First-principles data

Crystal & Space group & Theory & Result \\
\hline
Hf2PdAg3 & P4mm, #99 & r2SCAN meta-GGA & states at Fermi level with spin-orbit coupling 0.27 per eV per atom \\
PdBiAs & P2_13, #198 & r2SCAN meta-GGA & states at Fermi level with spin-orbit coupling 0.32 per eV per atom \\
Mg2Pt3Ga5 & Cmc2_1, #36 & r2SCAN meta-GGA & states at Fermi level with spin-orbit coupling 0.42 per eV per atom \\
Sc6MoSb2 & P-62m, #189 & r2SCAN meta-GGA & states at Fermi level with spin-orbit coupling 0.40 per eV per atom \\
Zr2Pt3Ga5 & Cmc21 & r2SCAN meta-GGA & states at Fermi level with spin-orbit coupling 0.38 per eV per atom \\
Tl3CrU3S8 & R-3m & r²SCAN+rVV10 & states at Fermi level with spin-orbit coupling 0.38 per eV per atom \\
CaSc3Au4 & R-3m, #166 & r2SCAN meta-GGA & states at Fermi level with spin-orbit coupling 0.56 per eV per atom \\
Pt6ZnIn & P4/mmm, #123 & r2SCAN meta-GGA & states at Fermi level with spin-orbit coupling 0.83 per eV per atom \\
Dy5Tl3 & P6_3/mcm, #193 & r2SCAN meta-GGA & states at Fermi level with spin-orbit coupling 1.04 per eV per atom \\
Ta2CrPt9 & P4/mmm & r2SCAN meta-GGA & states at Fermi level with spin-orbit coupling 0.27 per eV per atom; cohesive energy with spin-orbit coupling 6.00 eV/atom \\
YPt4Au & F-43m, #216 & r2SCAN meta-GGA & states at Fermi level with spin-orbit coupling 0.57 per eV per atom \\
Zr5Sn2Ge2 & Cmce, #64 & r2SCAN meta-GGA & states at Fermi level with spin-orbit coupling 0.63 per eV per atom \\
MnIrCuGa & F-43m, #216 & r2SCAN meta-GGA & states at Fermi level with spin-orbit coupling 0.29 per eV per atom \\
dichromium tritelluride & R-3, #148 & r²SCAN+rVV10 & states at Fermi level with spin-orbit coupling 0.22 per eV per atom \\
SrHf2S4 & Cmcm, #63 & r2SCAN meta-GGA & states at Fermi level with spin-orbit coupling 0.29 per eV per atom \\
Cu3Au2Zn4 & C2/m & r2SCAN meta-GGA & states at Fermi level with spin-orbit coupling 0.27 per eV per atom \\
In7Sn & Fm-3m, #225 & r2SCAN meta-GGA & states at Fermi level with spin-orbit coupling 0.46 per eV per atom \\
La6IrPd3 & P21/c & r2SCAN meta-GGA & states at Fermi level with spin-orbit coupling 0.84 per eV per atom \\
WRh2 & Pnma, #62 & r2SCAN meta-GGA & states at Fermi level with spin-orbit coupling 0.49 per eV per atom; cohesive energy with spin-orbit coupling 6.29 eV/atom \\
PrRhSn & P-62m, #189 & r2SCAN meta-GGA & states at Fermi level with spin-orbit coupling 0.78 per eV per atom \\
Nb2Pd9Bi & P4/mmm, #123 & r2SCAN meta-GGA & states at Fermi level with spin-orbit coupling 0.59 per eV per atom \\
PrAuSn & P6_3/mmc, #194 & r2SCAN meta-GGA & states at Fermi level with spin-orbit coupling 0.34 per eV per atom \\
Zr5Ge2Sb & I4/mcm, #140 & r2SCAN meta-GGA & states at Fermi level with spin-orbit coupling 0.81 per eV per atom \\
Ba3Au4Ga2 & C2/m & r2SCAN meta-GGA & states at Fermi level with spin-orbit coupling 0.57 per eV per atom \\